[HSE06] Mg2Pb3S4Se (Imm2): formation energy from the elements = -0.76 eV/atom
[HSE06] PbInIO6 (#149): mean atomic volume = 15.0 A^3/atom